Crystal; Symmetry; System; Theory; Remark; Result
HfNTa; P4/nmm; -; SG4; -; D(E) averaged from about 0.4 eV below to about 0.4 eV above EF 0.465 states/eV per atom
Mg8Pd19AuP8; I4/mmm; -; HSEsol; -; D(E) averaged from about 0.4 eV below to about 0.4 eV above EF 0.166 states/eV per atom
AlC2Ti2V2Zn; Imm2; -; DFT (PBEsol); -; "D(E) averaged from about 0.4 eV below to about 0.4 eV above EF 0.516 states/eV per atom; energy relative to the composition-weighted average of V4ZnAlC2 and Ti4ZnAlC2 in their P-6m2 forms -0.491 meV/atom"
HfP4Zr3; P3m1; neutral P-site vacancy (site 2 of 4), 32-atom cell; r2SCAN meta-GGA; -; D(E) averaged from about 0.4 eV below to about 0.4 eV above EF 0.351 states/eV per atom
Ca3La3Pd4; C2; -; AM05; -; D(E) averaged from about 0.4 eV below to about 0.4 eV above EF 0.755 states/eV per atom
Mo8NbSi6V; C2; neutral Si-site vacancy (next to 8 Mo and 2 Si), 32-atom cell; r2SCAN+SOC; -; D(E) averaged from about 0.4 eV below to about 0.4 eV above EF 0.636 states/eV per atom
TiO; P-62m; Ce substituting for Ti (6-fold site), 5.56% Ce; optB88-vdW; doubtful: the average over energy may be far from the value at the Fermi level itself, and can even change the other way; D(E) averaged from about 0.4 eV below to about 0.4 eV above EF 0.226 states/eV per atom
IrO2 (iridium oxide); Pa-3; Pd at the Ir position, 1 in 16; DFT (PBEsol); -; D(E) averaged from about 0.4 eV below to about 0.4 eV above EF 0.602 states/eV per atom
GaSiTe4; I-4; Ge at the Ga position, 1 in 8; MS-PBEl; -; D(E) averaged from about 0.4 eV below to about 0.4 eV above EF 0.602 states/eV per atom
LaMg2Pd; Cmcm; -; optPBE-vdW; -; D(E) averaged from about 0.4 eV below to about 0.4 eV above EF 0.605 states/eV per atom
Ca2Ge3InIr4; C222; Co at the Ir position (site 1 of 3), 1 in 12; r2SCAN+rVV10; -; D(E) averaged from about 0.4 eV below to about 0.4 eV above EF 0.414 states/eV per atom
Mg9SrY2; R-3m; -; v2-sregTM; -; D(E) averaged from about 0.4 eV below to about 0.4 eV above EF 0.827 states/eV per atom
O6SbSr3; R-3; K at the Sr position (site 1 of 2), 1 in 12; DFT-LDA; doubtful: the average over energy may be far from the value at the Fermi level itself, and can even change the other way; D(E) averaged from about 0.4 eV below to about 0.4 eV above EF 0.843 states/eV per atom
Al6IrLa; P4/mmm; Zn at the Al position (9-fold site), 1 in 24; r2SCAN+SOC; -; D(E) averaged from about 0.4 eV below to about 0.4 eV above EF 0.322 states/eV per atom
Au4Cu; C2/m; neutral Cu-site vacancy, 30-atom cell; HSE06 hybrid DFT; -; D(E) averaged from about 0.4 eV below to about 0.4 eV above EF 0.234 states/eV per atom
Fe4PtRh; F-43m; -; DFT-LDA; -; "D(E) averaged from about 0.4 eV below to about 0.4 eV above EF 1.139 states/eV per atom; spin polarisation of the electronic states near the Fermi level 20.80 %; largest single-site spin moment (m_max) 2.311 μB"
CaAg2IrF8; P2/m; neutral Ag vacancy, 36-atom cell; DFT (PBEsol); -; "D(E) averaged from about 0.4 eV below to about 0.4 eV above EF 0.489 states/eV per atom; spin polarisation of the electronic states near the Fermi level -37.48 %; net μ_spin per cell 3.91 μB; largest single-site spin moment (m_max) 0.544 μB"
As2NbSi2Ti; P4mm; vanadium at the Ti position, 1 in 4; vdW-DF2; -; D(E) averaged from about 0.4 eV below to about 0.4 eV above EF 0.306 states/eV per atom
Mn3TeO8; P2; neutral O vacancy (site 4 of 4), 24-atom cell; r2SCAN+rVV10; doubtful: the cell's symmetry or starting geometry may have kept it from a lower structure; "D(E) averaged from about 0.4 eV below to about 0.4 eV above EF 0.188 states/eV per atom; spin polarisation of the electronic states near the Fermi level 66.66 %; net μ_spin per cell 20.01 μB; largest single-site spin moment (m_max) 3.442 μB"
Hf3InZr3; P6_3/m; Sc at the Zr position, 1 in 12; DFT (PBEsol); -; D(E) averaged from about 0.4 eV below to about 0.4 eV above EF 1.050 states/eV per atom
Pd2Pt9V; P4/mmm; Ni at the Pt position (site 4 of 4), 1 in 36; r2SCAN+rVV10; -; D(E) averaged from about 0.4 eV below to about 0.4 eV above EF 1.232 states/eV per atom
Ti2Ir9Ni; P4/mmm; -; optB88-vdW; -; D(E) averaged from about 0.4 eV below to about 0.4 eV above EF 0.948 states/eV per atom
AuMg8Rh2; P-1; -; DFT (PBEsol); -; D(E) averaged from about 0.4 eV below to about 0.4 eV above EF 0.356 states/eV per atom
Au3TiZn2; P4/mmm; Mg at the Zn position, 1 in 8; TASK; -; "D(E) averaged from about 0.4 eV below to about 0.4 eV above EF 0.379 states/eV per atom; spin polarisation of the electronic states near the Fermi level 15.64 %; largest single-site spin moment (m_max) 1.073 μB"